Q: What does HISS give for the Cl_O defect in a-In-Ga-Zn-O with a cation ratio of In:Ga:Zn = 1:1:2 (averaged over sites) (remark: a learned potential made the glass; not checked against measurements)?
A: The O vacancy filling energy relative to ½Cl<sub>2</sub> (q = +2 empty, q = +1 filled, E<sub>F</sub> at the CBM, negative if exothermic) is -2.94 eV.

Q: What does DD-r2SCAN give for interstitial F next to interstitial F in 4H-SiC (space group P63mc) (in its lowest form at each charge) (remark: the pair may not be bound; not checked against measurements)?
A: The relaxation volume (charge state -2, electron reservoir at the VBM) is 17.9 Å³, the ΔV<sub>rel</sub> (q = -2, E<sub>F</sub> = E<sub>C</sub>) is 16.9 Å³, the biaxial strain coefficient of the formation energy ((001) plane, tensile strain positive) in charge state -2, Fermi energy at the valence-band maximum is -386 meV/% and the formation energy change per unit tensile strain under [100] uniaxial stress, q = -2, E<sub>F</sub> at the valence band maximum is -154 meV/%.

Task: estimate the HSE06 on r2SCAN geometries result for a Zn atom (bonded to 4 O; 2.61 Å from the defect) at interstitial H (charge -1; as H on metal; nearest metals Ga at 1.6 Å, Zn at 2.6 Å, Zn at 2.9 Å, Zn at 3.0 Å and Zn at 3.0 Å) in amorphous phase of In-Ga-Zn-O with 1:1:4 cation stoichiometry (remark: such values missed their lab check; a learned potential made the glass; usually not the lowest form at this charge).
Answer: ⁶⁷Zn C_Q -24.6 MHz

Q: What does r2SCAN-D4//PBE0-D3(BJ) give for the gas-phase reaction Si(iPr)F3 → SiHF3 + propene (remark: not checked against measurements)?
A: The Δ‡H at 298 K (one step) is 328.1 kJ/mol.